DFT results

1. N4NbZr3 [Pm-3m, #221]: PBEsol (remark: doubtful: the cell and its end members may not have kept one structure) enthalpy of mixing ΔH_mix from the Fm-3m end members ZrN and NbN 12.80 meV/atom